First-principles data

formula & symmetry & case & method & average DOS within approximately ±0.2 eV of the Fermi level [states/eV per atom] \\
\hline
BaSi & Cmcm & (001) face, 10.2 Å film & rSCAN & 0.643 \\
TaAs & - & thin (100)-oriented layer, about 9 Å thick, with P for the outermost As & DFT-PBE & 0.567 \\